CdBr2, two-dimensional crystal, under an in-plane biaxial strain of +1.5% | DFT-HSE06 | ionization potential: 8.13 eV
SnTe, two-dimensional crystal | HSE06@PBE | ionization potential: 4.27 eV
CuCl, two-dimensional crystal | PBEsol+D3 | ionization potential: 5.40 eV
Ti2S3Se, sheet | DFT-r2SCAN | ionization potential: 6.50 eV
ordered Sn0.5Ge0.5S0.5Se0.5, two-dimensional crystal, under an in-plane biaxial strain of +2% | PW91 (remark: doubtful) | ionization potential: 5.05 eV
RbF, two-dimensional crystal, lattice fixed to that of CsF | DFT-HSE06 | ionization potential: 7.20 eV
ordered Mo0.25W0.75Se1.5Te0.5, two-dimensional crystal | DFT-PBEsol (remark: doubtful) | ionization potential: 4.86 eV
GaTe, sheet | optB88-vdW | ionization potential: 5.44 eV
MnCl2, sheet | rVV10 (remark: not the ground state) | ionization potential: 6.45 eV
Pb3Ge5S3Se5, two-dimensional crystal, lattice fixed to that of Sn3Ge5S3Se5 | r2SCAN+rVV10 (remark: doubtful) | ionization potential: 5.14 eV
AlGa2Sb3S9, two-dimensional crystal | DFT-PBE (remark: doubtful) | ionization potential: 5.83 eV
WTe2, sheet, +1.6% uniaxial strain in its plane, at right angles to a shortest lattice vector | PW91 | ionization potential: 4.80 eV
W2MoTe2SSe3, sheet, +1.5% biaxial strain in its plane | DFT-PBEsol (remark: doubtful) | ionization potential: 5.09 eV
AlNbAs2Br2, sheet, -1.6% biaxial strain in its plane | DFT-PBE (remark: doubtful) | ionization potential: 5.23 eV
ordered Cd0.5Mg0.5Br2, two-dimensional crystal | DFT-HSE06 | ionization potential: 8.07 eV
PtZrTiS6, two-dimensional crystal, under an in-plane biaxial strain of +0.75% | DFT-HSE06 | ionization potential: 6.83 eV